Computed values

r2SCAN+rVV10 predicts that the reaction Si-O + NH3 → Si-NH2 + H-O of one molecule with one Si-O bond in normal-density SiO2 continuous random network generated by bond switching (at one 1.64 Å bond picked for a low product, with the attacked Si bonded to 4 O, and the leaving O to 2 Si at an angle of 143° to the bond, at the transition state) (remark: the glass is a bond-switching model) has a distance from the attacked Si to the leaving O of 2.43 Å, a distance from the attacked Si to the molecule's N of 1.88 Å, a distance from the molecule's N to the transferred H of 1.06 Å and a distance from the leaving O to the transferred H of 1.59 Å.
r2SCAN+rVV10 gives the reaction Si-O + HBr → Si-Br + H-O of one molecule with one Si-O bond in porous carbon-doped oxide (SiCOH) with a methyl-to-silicon ratio of 2:3 (Si27C18O45H54 supercell) (at one 1.63 Å bond picked for a low product, with the attacked Si bonded to 3 O and 1 C, and the leaving O to 2 Si at an angle of 151° to the bond, in the product) (remark: the glass is a bond-switching model) a distance from the attacked Si to the leaving O of 4.50 Å, a distance from the attacked Si to the molecule's Br of 2.25 Å, a distance from the molecule's Br to the transferred H of 2.48 Å and a distance from the leaving O to the transferred H of 0.97 Å.
r2SCAN+rVV10 predicts that the reaction Si-O + HF → Si-F + H-O of one molecule with one Si-O bond in amorphous SiOCN (hydrogen content 11 at.%, cell composition Si40O40N18C10H14) (at one 1.66 Å bond picked as typical, with the attacked Si bonded to 2 O, 1 N and 1 C, and the leaving O to 2 Si at an angle of 120° to the bond, with the molecule beside it, before it reacts) (remark: the glass is a bond-switching model) has a distance from the attacked Si to the leaving O of 1.69 Å, a distance from the attacked Si to the molecule's F of 3.61 Å, a distance from the molecule's F to the transferred H of 0.96 Å and a distance from the leaving O to the transferred H of 1.57 Å.
r2SCAN+rVV10 predicts that the reaction Si-O + HF → Si-F + H-O of one molecule with one Si-O bond in amorphous SiO2 with one OH group to six Si (modelled as Si36O75H6) (at one 1.61 Å bond picked as typical, with the attacked Si bonded to 4 O, and the leaving O to 2 Si at an angle of 156° to the bond, in the product) (remark: the glass is a bond-switching model; the attacked bond doesn't fully break) has a distance from the attacked Si to the leaving O of 1.88 Å, a distance from the attacked Si to the molecule's F of 1.68 Å, a distance from the molecule's F to the transferred H of 3.19 Å and a distance from the leaving O to the transferred H of 1.00 Å.
r2SCAN+rVV10 gives the reaction Si-O + HF → Si-F + H-O of one molecule with one Si-O bond in non-crystalline Si2N2O (in the cleavage product of one 1.62 Å bond selected for a low saddle-point energy, between the attacked Si (bonded to 2 O, 2 N) and the leaving O (bonded to 2 Si, bond angle 94°)) (remark: a learned potential made the glass; other bonds change too; the molecule splits at another bond first; the attacked bond doesn't fully break) a distance from the attacked Si to the leaving O of 1.74 Å, a distance from the attacked Si to the molecule's F of 2.07 Å, a distance from the molecule's F to the transferred H of 2.11 Å and a distance from the leaving O to the transferred H of 0.97 Å.
r2SCAN+rVV10 predicts that the reaction Si-O + H2O → Si-OH + H-O of one molecule with one Si-O bond in CH2-bridged OSG (SiCOH) with CH2 at 25% of the bridging sites (modeled as Si32C16O48H32) (at the TS for a typical Si–O bond with length 1.63 Å and Si–O–Si angle 145°, attacked Si having 2 O and 2 C neighbors, leaving O having 2 Si) (remark: the glass is a bond-switching model) has a distance from the attacked Si to the leaving O of 2.13 Å, a distance from the attacked Si to the molecule's O of 1.77 Å, a distance from the molecule's O to the transferred H of 1.69 Å and a distance from the leaving O to the transferred H of 1.00 Å.
r2SCAN+rVV10 gives the reaction Si-O + HCl → Si-Cl + H-O of one molecule with one Si-O bond in phosphosilicate glass with one P to eight Si (modelled as Si32P4O74) (at one 1.63 Å bond picked for a low transition state, with the attacked Si bonded to 4 O, and the leaving O to 2 Si at an angle of 137° to the bond, in the product) (remark: the glass is a bond-switching model) a distance from the attacked Si to the leaving O of 3.22 Å, a distance from the attacked Si to the molecule's Cl of 2.04 Å, a distance from the molecule's Cl to the transferred H of 3.02 Å and a distance from the leaving O to the transferred H of 0.98 Å.
r2SCAN+rVV10 predicts that the reaction Si-O + H2O → Si-OH + H-O of one molecule with one Si-O bond in fluorosilicate glass (SiOF) with 7% F (modelled as Si36F8O68) (at one 1.62 Å bond picked for a low transition state, with the attacked Si bonded to 1 F and 3 O, and the leaving O to 2 Si at an angle of 135° to the bond, with the molecule beside it, before it reacts) (remark: the glass is a bond-switching model) has a distance from the attacked Si to the leaving O of 1.62 Å, a distance from the attacked Si to the molecule's O of 3.32 Å, a distance from the molecule's O to the transferred H of 0.97 Å and a distance from the leaving O to the transferred H of 3.12 Å.